First-principles data

Within r²SCAN, Zn₂NF [Fd3̄m, #227] is found to have a ΔEf of -0.86 eV per atom.

SrIrNiBiSb [P4/nmm, #129] was studied in GGA-PBEsol, where its ΔEf equals -0.41 eV per atom.

Within GGA-PBEsol, MoMn₃Te₄ [P4̄3m, #215] (remark: doubtful) is found to have a ΔEf of 0.04 eV per atom.

Within optB88-vdW, Sc₂PAs [P6₃/mmc, #194] is found to have a ΔEf of -1.49 eV per atom.